ordered Sn0.25Si0.75 (Pmma) / DFT (PBE) / lattice constant a 4.001 Å / lattice constant b 4.084 Å / lattice constant c 11.63 Å / density 3.546 g/cm³ / mean distance to the nearest neighbour 2.443 Å / shortest distance between two atoms other than H 2.397 Å
HfO2 (P-3m1), F substituting for O, 1 in 18 / PBE+D3(BJ) / lattice constant a 3.244 Å / lattice constant c 4.496 Å / mean distance from the doped site to its 3 nearest neighbours 2.274 Å / change in volume per atom -2.006 %
AlGa2Sb3 (P3m1), Si replacing Al, 1 in 4 / DFT (PBE) / lattice constant a 4.422 Å / lattice constant c 10.72 Å / mean distance from the doped site to its 4 nearest neighbours 2.677 Å / change in volume per atom 0.577 %
ordered Mg0.5Zn0.5O (P3m1), N replacing O (next to 1 Mg and 3 Zn), 8.33% N / r2SCAN meta-GGA / lattice constant a 3.285 Å / lattice constant c 5.079 Å / mean distance from the doped site to its 4 nearest neighbours 1.998 Å / change in volume per atom 0.479 %